Computed values

1. monoclinic Rb₃Dy₂TmTe₆ [C2/m, monoclinic]: r²SCAN+rVV10 (remark: 4f levels left out) calculated band gap 1.59 eV
2. hexagonal MgRh₆Ge₄ [P6̄m2, hexagonal]: r²SCAN Drude plasma frequency 3.14 eV, rms Fermi velocity ⟨v_F²⟩^(1/2) 3.91 ×10⁵ m/s, ρ_0λ product 21.0 ×10⁻¹⁶ Ω m², min. plasma freq. 2.90 eV, largest principal plasma frequency 3.58 eV, ρλ product along the best axis 16.7 ×10⁻¹⁶ Ω m²
3. Cs3Sr2PuO6 [C2/m]: r²SCAN shifted to the HSE06 gap long-wavelength limit of the optical refractive index n_∞ 1.87, ion-clamped dielectric constant 3.49, refractive index at 589 nm 1.90, optical anisotropy Δn in the long-wavelength limit 0.033, refractive-index anisotropy at 589 nm 0.035, Abbe's number 35
4. MnGa2TeSe3 [P1]: r²SCAN+rVV10 ∂E_g/∂p -46.1 meV/GPa, calculated slope of E_g versus the natural logarithm of volume 1.78 eV, logarithmic volume derivative of the magnetic moment 0.07, incompressibility K 38.7 GPa
5. rhombohedral FePtO₂ [R3̄m, rhombohedral]: r²SCAN+U (remark: metallic, and in good metals electrons carry most of the heat) Pugh's ratio B/G 2.55, speed of sound (longitudinal) 5.49 km s⁻¹, transverse sound velocity 2.78 km s⁻¹, average acoustic velocity 3.12 km s⁻¹, Debye temperature θ_D 410 K, κ_min 1.2 W m⁻¹ K⁻¹
6. vacancy-ordered double perovskite potassium hexabromostannate [Fm3̄m, cubic]: HSE calculated band gap 2.16 eV
7. C11H16O3 [C2221]: r²SCAN+rVV10 effective mass of holes in the b direction 5.4 m_e, hole effective mass along a 8.8 m_e, hole mass parallel to the c-axis 13 m_e
8. hexagonal uranium sesquinitride: r²SCAN average partial charge on uranium by Bader partitioning 2.29 e, average partial charge on nitrogen by Bader partitioning -1.52 e